Simulation summary

We ran HSE06 on RbRa4B3N6 (Im-3m) and found that its calculated least direct gap is 3.41 eV.
We ran HSE06 on tetragonal BaMnCuAsTe (P4/nmm) and found that its calculated least direct gap is 1.06 eV and its calculated band gap with spin-orbit coupling is 0.90 eV.
We ran HSE06 on orthorhombic Mg<sub>2</sub>TiNbO<sub>5</sub>N (Pbca) and found that its calculated least direct gap is 3.62 eV and its calculated band gap with spin-orbit coupling is 3.62 eV.
We ran r2SCAN+U on monoclinic LiCr<sub>2</sub>NbVO<sub>8</sub> (Cc) and found that its calculated least direct gap is 1.43 eV.